Calculated properties

transition-state theory on r²SCAN+rVV10 run on clean W(110), reaction [C3H8N]* + Hf(NMe2)4 → NMe2* + [C3H8N]Hf(NMe2)3* (Hf(NMe2)4 = tetrakis(dimethylamido)hafnium) at a full inhibitor layer of trimethylamine (bound by NMe3 → C3H8N* + ½ H2; 3.4 per nm²), less one molecule per cell,, at a gas pressure of 10 Pa, in a 1.48 nm² simulation cell (remark: not checked against measurements; an unconfirmed saddle; with estimated vibrations) finished: log10 of the prefactor of the reaction from the adsorbed state in s⁻¹ (250 °C) = 8.5, log10 of the rate constant of the reaction from the adsorbed state in s⁻¹ (250 °C) = -9.7
r²SCAN+rVV10 run on clean Cu(111), (cyclopentadienyl)tris(dimethylamido)hafnium adsorbed on a full inhibitor layer of 3-hexyne (bound by hexyne → C6H9* + ½ H2; 2.7 per nm²), less one molecule per cell,, simulation cell cross-section 1.48 nm² finished: shortest distance from the molecule's H to the surface's Cu = 2.81 Å, height of the precursor's Hf above the undisturbed layer's top heavy atom = 2.1 Å, net Bader charge of the adsorbed molecule = -0.02 e
r²SCAN+rVV10//rev-vdW-DF2 run on solid Bi(Me)3, molecular crystal in the P-1 structure, primitive cell of 2 formula units (remark: the same calculation in rev-vdW-DF2 missed its lab check on differences between like compounds) finished: static sublimation energy (no vibrations) = 51.5 kJ/mol, sublimation enthalpy at 298 K = 47.1 kJ/mol
ωB97M-V/SMD//B3LYP-D4 run on Si–O bond cleavage in Si(OSiH3)2(OH)-OSiH3 (a cluster model of SiO2) by H2F3⁻ in aqueous solution, microsolvated by 3 extra waters, 1 mol/L etchant, associative route (remark: this method missed its lab check) finished: Gibbs energy of the product complex relative to the separated reactants (25 °C) = 20.0 kJ/mol